At the LC-ωPBE-D3(BJ)/SMD//B3LYP-D4 level, OH⁻ attack on Si(OCH₃)₂(CH₂CH₂CH₃)-OCH₃ in aqueous solution with Si–O bond cleavage (plus 3 explicit H2O, etchant conc. 1 M, proceeding associatively) (remark: this method missed its lab check; the change with temperature is unreliable) shows a lg(k/s⁻¹) per bond from Eyring theory at 80 °C and c(etchant) = 1 mol/L of -1.9.
At the r2SCAN-D4//PBE0-D3(BJ) level, the gas-phase reaction InH2(OMe) → InH3 + HCHO (remark: not checked against measurements) shows a molar enthalpy of reaction, Δ_rH_m, at 298 K of 131.8 kJ mol⁻¹.
At the scalar-relativistic Hartree-Fock level, an isolated K⁰–Hg⁰ atom pair (collision: head-on, energy: CM frame, electronic state: lowest found) (remark: not checked against measurements) shows a closest-approach distance at 1000 eV of 0.633 Å and a closest-approach distance at 3000 eV of 0.4447 Å.
According to transition-state theory on optB88-vdW//r2SCAN+rVV10, the reaction HfCp(NMe2)3 → Hf(C5H5)(NMe2)2* + NMe2* (HfCp(NMe2)3 = (cyclopentadienyl)tris(dimethylamido)hafnium) at a full inhibitor layer of butyl(dimethylamino)dimethylsilane (bound by SiMe2(nBu)(NMe2) → SiC8H20N* + ½ H2; 2.0 per nm²) on W(110) (clean surface) (at a gas pressure of 10 Pa, in a 1.48 nm² simulation cell) (remark: not checked against measurements; from a constrained structure, not a true saddle; the final products' energy is unknown; with estimated vibrations) has a log10 of the net rate per site in s⁻¹ at 150 °C, ignoring competing reactions of -48.3, a log10 of the net rate per site in s⁻¹ at 250 °C, ignoring competing reactions of -40.4 and a log10 of the net rate per site in s⁻¹ at 350 °C, ignoring competing reactions of -35.0.
At the ωB97M-V//r2SCAN+rVV10 level, HfCl4 adsorbed on a full inhibitor layer of dichlorodimethylsilane (bound by SiMe2Cl2 + H* → SiC2H6Cl* + HCl; 2.6 per nm²), less one molecule per cell, on a-Si₃N₄ with 4.3 NH₂/nm² and 4.3 NH/nm² (slab cell with a surface area of 1.16 nm²) (remark: not checked against measurements; one patch of a glass that a learned potential made; the slab has a lower form) shows a molecular adsorption energy (negative if bound) of -1.85 eV.
According to HSE06, IrCuB (Fdd2) (r2SCAN structure, axes c < a < b) has a ρλ along the a axis at constant λ of 58.1 ×10⁻¹⁶ Ω m², a ρλ along the b axis at constant λ of 47.8 ×10⁻¹⁶ Ω m², a ρλ along the c axis at constant λ of 37.8 ×10⁻¹⁶ Ω m² and a ρλ (constant λ, from direction-averaged σ) of 46.5 ×10⁻¹⁶ Ω m².
At the ωB97M-V//ωB97X-D3(BJ) level, the gas-phase dissociation HfCp2Me2⁻ → HfCpMe2 + Cp⁻ (remark: not checked against measurements; more diffuse functions might bind the anion more; the ion is at best metastable) shows an E_diss at 0 K of 2.61 eV.
At the harmonic transition-state theory on rev-vdW-DF2 level, the reaction Ru(cymene)(chd)* → Ru(cyclo[CH2CHCHCHCHCH])(cymene)* + H* on Ru(0001) precovered with 10.1 H per nm² (1.59 nm² cell, chd: 1,3-cyclohexadiene, cymene: p-cymene) (remark: this method missed its lab check on clean surfaces' barriers; the search may have missed a lower arrangement of the layer; may be too fast, as any rise to the separated fragments isn't counted) shows a log10 of the rate constant of the forward reaction in s⁻¹ at 200 °C of 7.4, a log10 of the rate constant of the forward reaction in s⁻¹ at 300 °C of 8.4 and a log10 of the rate constant of the forward reaction in s⁻¹ at 400 °C of 9.1.
According to r2SCAN, S substituting for Co at the coincidence interface of Si-terminated CoSi2(111) with Ta-terminated WC-type TaN(0001) (solute in place of Co, 0.7 Å away from the interface plane, areal density one solute per 0.86 nm², 7:12 cell matching, rotation angle 10.9°, TaN in-plane strains of -2.2% and -2.2%) (remark: not checked against measurements; an idealized interface, with no sites tried inside the TaN) has a solute segregation energy, referenced to a substitutional site in bulk CoSi₂ (negative values favour segregation) of 1.31 eV.
According to LDA, wurtzite GaN with 16.7% Sc on the cation sublattice ((0001) growth plane, 0% biaxial strain, one quasi-random Ga₄₀Sc₈N₄₈ simulation cell, free of domain walls) (remark: not checked against measurements) has a second-order elastic constant C11 of 319 GPa, a second-order elastic constant C12 of 144 GPa, a second-order elastic constant C13 of 120 GPa, a second-order elastic constant C33 of 312 GPa and a second-order elastic constant C44 of 83 GPa.
According to scalar-relativistic CCSD(T), an isolated H⁰–C⁰ atom pair (zero of energy at infinitely separated atoms, lowest electronic state obtained) (remark: not checked against measurements) has an E_int at R = 0.25 Å of 128.9 eV, an E_int at R = 0.3 Å of 89.74 eV, an E_int at R = 0.35 Å of 63.22 eV, an E_int at R = 0.4 Å of 44.62 eV, an E_int at R = 0.45 Å of 31.32 eV and an E_int at R = 0.5 Å of 21.68 eV.
At the HSE06-D3//r2SCAN+rVV10 level, ClF3 adsorbed on Ge(100)-(2×1), with one H on each dimer atom (coverage 0.78 per nm², reacted: split into FCl (on H) and 2 × F (on Ge), 2 Cl-F bonds opened) (remark: not checked against measurements; other products may be lower) shows a reactive adsorption energy relative to the gas-phase molecule (negative = exothermic) of -5.12 eV.